DFT results

formula & symmetry & system & functional & density of states within about 0.2 eV of the Fermi level [states/eV per atom] \\
\hline
tetragonal MgIrZn & No. 107 & (110)-oriented surface, 13.3 Å film & r²SCAN & 0.382 \\
MgScAu2 & - & (110) film, about 9 Å thick, with Ag for the outermost Au & HSE06 & 0.428 \\
monoclinic Sr2CaZn9 & No. 12 & (100)-oriented surface, 13.5 Å film & r²SCAN & 0.476 \\
Sc3RuAl3Sn2 & P-62m & (10-10) surface, 12.0 Å film & PBEsol & 0.533 \\